Simulation summary

Formula, Case, Method, Remark, Result
gaseous BCl3(NCMe), name: (acetonitrile)trichloroboron, B2GP-PLYP-D3(BJ)//ωB97X-D3(BJ), not checked against measurements, IE_v 9.98 eV; adiabatic ionisation potential (AIP) 9.56 eV; adiabatic electron affinity 1.24 eV; vertical electron detachment energy of the anion 2.92 eV
gaseous PdS, name: palladium monosulfide, CCSD(T)//ωB97X-D3(BJ), not checked against measurements, IE_v 8.59 eV; adiabatic ionisation potential (AIP) 8.59 eV; electron affinity (vertical) 1.94 eV; adiabatic electron affinity 1.95 eV; vertical electron detachment energy of the anion 1.97 eV
gaseous AlMe2, name: dimethylaluminium, B2GP-PLYP-D3(BJ)//ωB97X-D3(BJ), not checked against measurements, IE_v 6.97 eV; electron affinity (vertical) 0.52 eV; adiabatic electron affinity 0.80 eV; vertical electron detachment energy of the anion 1.03 eV
gaseous TiCp2Cl, name: chlorobis(cyclopentadienyl)titanium, r2SCAN-D4//ωB97X-D3(BJ), not checked against measurements, IE_v 6.64 eV; adiabatic ionisation potential (AIP) 6.65 eV; electron affinity (vertical) 0.46 eV; adiabatic electron affinity 0.76 eV; vertical electron detachment energy of the anion 0.91 eV
gaseous CoBr(CO), name: bromo(carbonyl)cobalt, ωB97M-V//ωB97X-D3(BJ), not checked against measurements, IE_v 9.04 eV; adiabatic ionisation potential (AIP) 8.68 eV
gaseous InMeI2, name: diiodo(methyl)indium, CCSD(T)//ωB97X-D3(BJ), not checked against measurements, IE_v 9.24 eV; adiabatic ionisation potential (AIP) 8.88 eV; adiabatic electron affinity 1.75 eV
gaseous NHCl2, name: dichloroamine, ωB97M-V//ωB97X-D3(BJ), -, IE_v 10.34 eV
gaseous AsMe2(NCO), name: (isocyanato)dimethylarsine, PBE0-D3(BJ)//ωB97X-D3(BJ), not checked against measurements, IE_v 9.01 eV; adiabatic ionisation potential (AIP) 8.47 eV; adiabatic electron affinity (AEA) with the anion as a loose complex of fragments 0.35 eV; vertical detachment energy of the anion (weakly bound fragments) 2.78 eV
gaseous SrCl2, name: strontium dichloride, ωB97M-V//ωB97X-D3(BJ), not checked against measurements, IE_v 10.44 eV; adiabatic ionisation potential (AIP) 9.28 eV; electron affinity (vertical) 0.83 eV; adiabatic electron affinity 0.97 eV; vertical electron detachment energy of the anion 1.11 eV
gaseous SeO2Cl, name: chlorodioxoselenium, r2SCAN-D4//ωB97X-D3(BJ), not checked against measurements, IE_v 11.23 eV; adiabatic ionisation energy to the rearranged cation 9.90 eV; electron affinity (vertical) 3.67 eV; vertical electron detachment energy of the anion 4.54 eV
gaseous SiCl2Br, name: bromodichlorosilyl radical, r2SCAN-D4//ωB97X-D3(BJ), not checked against measurements, IE_v 9.01 eV; electron affinity (vertical) 1.77 eV; adiabatic electron affinity 2.77 eV; vertical electron detachment energy of the anion 3.53 eV
gaseous SO2Br2, name: dibromodioxosulfur, ωB97M-V//ωB97X-D3(BJ), not checked against measurements, IE_v 11.36 eV; adiabatic ionisation potential (AIP) 11.00 eV; electron affinity (vertical) 1.66 eV; adiabatic electron affinity 3.15 eV; vertical electron detachment energy of the anion 4.41 eV
gaseous Mo(cod), "name: (1,5-cyclooctadiene)molybdenum", B2GP-PLYP-D3(BJ)//ωB97X-D3(BJ), not checked against measurements, IE_v 6.24 eV; electron affinity (vertical) 0.42 eV
gaseous HF, name: hydrogen fluoride, r2SCAN-D4//ωB97X-D3(BJ), this method's mean absolute error is over its lab check's limit, IE_v 16.06 eV
gaseous CuCl(py), name: chloro(pyridine)copper, ωB97M-V//ωB97X-D3(BJ), not checked against measurements; the double hybrid and the other functionals disagree, IE_v 8.54 eV; adiabatic ionisation potential (AIP) 8.46 eV
gaseous Hf(OtBu)3, name: tris(tert-butoxo)hafnium, PBE0-D3(BJ)//ωB97X-D3(BJ), not checked against measurements, IE_v 5.94 eV; adiabatic ionisation potential (AIP) 5.58 eV; electron affinity (vertical) 0.24 eV; adiabatic electron affinity 0.30 eV; vertical electron detachment energy of the anion 0.37 eV
gaseous Nb(NtBu)(NEt2), name: (tert-butylimido)(diethylamido)niobium, B2GP-PLYP-D3(BJ)//ωB97X-D3(BJ), not checked against measurements; a ground state's spin is unsure, IE_v 6.08 eV; adiabatic ionisation energy to the rearranged cation 5.09 eV; electron affinity (vertical) 0.44 eV; adiabatic electron affinity 0.60 eV; vertical electron detachment energy of the anion 0.69 eV
gaseous GeCl3(OiPr), name: trichloro(isopropoxy)germane, r2SCAN-D4//ωB97X-D3(BJ), not checked against measurements, IE_v 10.14 eV; electron affinity (vertical) 0.29 eV; adiabatic electron affinity 1.77 eV; vertical electron detachment energy of the anion 3.31 eV
gaseous SiCl3Br, name: bromotrichlorosilane, PBE0-D3(BJ)//ωB97X-D3(BJ), -, IE_v 10.95 eV; adiabatic ionisation potential (AIP) 10.66 eV
gaseous IF5, name: iodine pentafluoride, PBE0-D3(BJ)//ωB97X-D3(BJ), not checked against measurements, IE_v 12.94 eV; adiabatic ionisation potential (AIP) 12.50 eV; electron affinity (vertical) 0.61 eV; adiabatic electron affinity 2.61 eV; vertical electron detachment energy of the anion 4.42 eV
gaseous SBr2, name: sulfur dibromide, PBE0-D3(BJ)//ωB97X-D3(BJ), not checked against measurements, IE_v 9.09 eV; electron affinity (vertical) 0.98 eV; adiabatic electron affinity 2.29 eV; vertical electron detachment energy of the anion 3.55 eV
gaseous SnH2(CO), name: carbonyldihydridotin, r2SCAN-D4//ωB97X-D3(BJ), not checked against measurements, IE_v 8.59 eV; adiabatic ionisation potential (AIP) 8.17 eV; adiabatic electron affinity 1.00 eV; vertical electron detachment energy of the anion 1.43 eV
gaseous Pt(allyl)2, name: bis(allyl)platinum, r2SCAN-D4//ωB97X-D3(BJ), not checked against measurements, IE_v 7.68 eV; adiabatic ionisation potential (AIP) 7.33 eV
gaseous YCl2(SMe), name: dichloro(methanethiolato)yttrium, r2SCAN-D4//ωB97X-D3(BJ), not checked against measurements, IE_v 9.21 eV; adiabatic ionisation potential (AIP) 8.50 eV; electron affinity (vertical) 1.27 eV; adiabatic electron affinity 1.40 eV; vertical electron detachment energy of the anion 1.52 eV